Calculated properties

[HISS] an O vacancy near the interface of amorphous Al2O3 on amorphous In3GaZn2O8, 5.2 Å into the amorphous Al2O3 from interface 1 (remark: one site in one model; one charge is only metastable; the same calculation in HSE06 missed its lab check): +1/0 trap level above the valence band edge of amorphous In3GaZn2O8 = 3.82 eV
[HISS] missing O atom near the interface of amorphous HfO2 with amorphous In3GaZn2O8, within a-HfO2, 5.5 Å beyond interface 2, first shell of 3 Hf (remark: one site in one model; one charge is only metastable; not converged with the cell's size; a lower structure may be missing; the same calculation in HSE06 missed its lab check): +2/0 trap level above the valence band edge of amorphous In3GaZn2O8 = 4.79 eV